Zr$_2$Sn$_2$Se$_5$S$_3$, nanosheet by PET-MAD-S 1.6 (machine-learned potential) → energy of mixing from ZrSnS4 and ZrSnSe4 as such sheets -4.346 meV/atom